Simulation summary

At the HSE06 level, orthorhombic B4C4Nb7 (Immm) (r²SCAN geometry, a < b < c setting) shows an average Fermi velocity of 6.86 ×10⁵ m/s.